Computed values

Crystal	System	Theory	Remark	Result
anatase titanium dioxide	Sn substitutional on Ti (Sn(Ti)), lowest formation energy configuration for each q	HSE06	the supercell may bias an open shell's anisotropy; not checked against measurements	slope of the formation energy with tensile biaxial strain in the (001) plane (charge +1, Fermi level at the valence band top) -76 meV/%; slope of the formation energy with tensile strain under uniaxial stress along [100] (charge +1, Fermi level at the valence band top, minimum over orientations) -66 meV/%; slope of the formation energy with tensile strain under uniaxial stress along [100] (charge +1, Fermi level at the valence band top, maximum over orientations) 5 meV/%
CH3C(O)CHC(CH2)O* → CH3C(CH)O* + CH2CO* on Si-terminated RhSi(011) (MnP-type, b < a < c)	-	optB88-vdW//rev-vdW-DF2	the same calculation in rev-vdW-DF2 missed its lab check	activation barrier from the adsorbed reactant 1.35 eV